Simulation summary

Task: estimate the vdW-DF-cx result for Cl substituting for S (site 5 of 5) in VSn4S5Se5 in Cm (10% Cl).
Answer: total magnetization of the cell 2.999 μB and maximum spin magnetic moment on a single atom 1.681 μB

Task: estimate the DFT (LDA) result for a two-dimensional (2D) nanosheet of boron nitride (BN) in P-6m2 (layer count 2).
Answer: reciprocal of the direction-averaged inverse hole effective mass 1.289 m_e

Q: What does DFT-PBEsol give for Hg2AsI in R3m?
A: The electronic density of states near the Fermi level (within about 0.2 eV) is 0.092 states/eV per atom.

Task: estimate the MACE-MPA-0 (machine-learned potential) result for C substituting for N (site 3 of 4) in Al2TaNbN4O2 in P1 (1 in 12).
Answer: substitutional energy 2.7 eV